hybrid DFT (HSE06) gives Sr10TeSSe8 in No. 65 a mixing enthalpy with respect to I4/mmm Sr5SSe4 and I4/mmm Sr5TeSe4 of 4.660 meV/atom.